{"formula": "Cs1 Cu1 In1 Se2", "sg": "No. 67", "xc": "LDA", "remark": "doubtful: it includes the strain energy of another functional's geometry", "ΔHf [eV per atom]": -0.4}